r2SCAN shifted to the HSE06 gap predicts that ReRb3Cs2O6 in C2/m has a RI (long-wavelength limit) of 1.96, a high-frequency dielectric constant of 3.83, a refractive index at a wavelength of 589 nm of 2.03, a birefringence Δn at long wavelengths of 0.044, a birefringence at a wavelength of 589 nm of 0.055 and an Abbe number of 16.
r2SCAN+rVV10 shifted to the HSE06 gap gives CrTeI in P3m1 a RI (long-wavelength limit) of 2.97, a high-frequency dielectric constant of 8.84, a refractive index at a wavelength of 589 nm of 3.58, a birefringence Δn at long wavelengths of 0.311, a birefringence at a wavelength of 589 nm of 0.829 and a direct absorption onset at α = 1 μm⁻¹ of 1.69 eV.
r2SCAN+rVV10 shifted to the HSE06 gap predicts that Ca2RbCl5 in Immm has a RI (long-wavelength limit) of 1.69, a high-frequency dielectric constant of 2.87, a refractive index at a wavelength of 589 nm of 1.71, a birefringence Δn at long wavelengths of 0.017, a birefringence at a wavelength of 589 nm of 0.019 and an Abbe number of 48.
r2SCAN+rVV10 shifted to the HSE06 gap predicts that Tl2SiS3 in C2/m has a RI (long-wavelength limit) of 2.56, a high-frequency dielectric constant of 6.56, a refractive index at a wavelength of 589 nm of 2.78, a birefringence Δn at long wavelengths of 0.194, a birefringence at a wavelength of 589 nm of 0.265 and a direct absorption onset at α = 1 μm⁻¹ of 2.63 eV.